Computed values

Within r²SCAN+rVV10, the (110) surface of Zr4MnRh3 (P4/mmm, No. 123) (4.6 Å thick film) is found to have a vacuum work function of 3.7 eV.
A (100) film of Fe2RhAu (thickness ≈ 8 Å, indexed as {110} in the underlying tetragonal cell) was studied in vdW-DF-C09, where its vacuum work function equals 4.6 eV.
A (110) film of Sr2PdAg (thickness of about 13 Å, with substitution of the outermost Ag by Cu) was studied in PBEsol, where its vacuum work function equals 2.5 eV.
A neutral Nb-on-Mo antisite (next to 6 Se) in a sheet of NbMo2SSe5 (27-atom cell) was studied in HSE06 (remark: doubtful: the k-points may have missed a band edge, or a crossing of bands), where its vacuum work function equals 5.6 eV.
The (110) surface of Ti2MoPd (Fm-3m, No. 225) (8.8 Å thick film) was studied in r2SCAN, where its vacuum work function equals 4.5 eV.
The (100) surface of ReCr2O6 (P42/mnm) (4.5 Å film) was studied in r2SCAN, where its vacuum work function equals 5.4 eV.
Within HSE06, the (010) surface of LaYIrGa (Amm2) (4.2 Å film) is found to have a vacuum work function of 2.2 eV.
Within r2SCAN, the (110) surface of Fr2NbBr6 (Fm-3m) (7.6 Å film) is found to have a vacuum work function of 4.2 eV.
The (001) surface of VCr2 (I4/mmm, No. 139) (8.6 Å thick film) was studied in PBEsol, where its vacuum work function equals 3.8 eV.
The (100) surface of Nb3Si2 (P4/mbm, No. 127) (10.1 Å thick film) was studied in HSE06, where its vacuum work function equals 4.3 eV.
The (110) surface of MgRhCuSn (F-43m, No. 216) (11.1 Å thick film) was studied in BEEF-vdW, where its vacuum work function equals 4.3 eV.
The (100) surface of YZn2Ga2 (I4/mmm, No. 139) (12.1 Å thick film) was studied in LDA, where its vacuum work function equals 4.3 eV.
The (11-20) surface of NiAs-type IrSb (10.0 Å thick film) was studied in r²SCAN+SOC, where its vacuum work function equals 5.0 eV.
The (010) surface of FeZn2 (Cmcm, No. 63) (13.9 Å thick film) was studied in r2SCAN (remark: doubtful), where its vacuum work function equals 4.2 eV.
The (100) surface of BaSr2RhO5 (Immm, No. 71) (5.7 Å thick film) was studied in PBEsol, where its vacuum work function equals 3.3 eV.
Within r2SCAN, the (001) surface of LaPb (I41/amd) (22.1 Å film) is found to have a vacuum work function of 2.9 eV.
Within TM, the (111) surface of Co (Fm-3m) (6.0 Å film) is found to have a vacuum work function of 5.2 eV. In experiments on Co (fcc, Fm-3m), the work function is 5 eV.
Within PBEsol, a (100) film of BaIn3Bi (about 7 Å thick, with Ga for the outermost In) is found to have a vacuum work function of 3.2 eV.
The (001) surface of HfTaAg (P4/nmm, No. 129) (9.6 Å thick film) was studied in r2SCAN, where its vacuum work function equals 4.2 eV.
Within rev-vdW-DF2, the (110) surface of MnP-type palladium monosilicide (7.3 Å thick film) is found to have a vacuum work function of 4.7 eV.
The (100) surface of TiWCu (P4/nmm, No. 129) (6.3 Å thick film) was studied in r2SCAN, where its vacuum work function equals 3.9 eV.
Within rev-vdW-DF2, the (100) surface of Pt7SnSb2 (I4/mmm, No. 139) (4.0 Å thick film) is found to have a vacuum work function of 5.2 eV.
The (11-20) surface of ScHfN2 (R-3m, No. 166) (6.3 Å thick film) was studied in r2SCAN, where its vacuum work function equals 3.0 eV.
Within HSE06, the (11-20) surface of LaIrZn (P-6m2, No. 187) (6.5 Å thick film) is found to have a vacuum work function of 3.4 eV.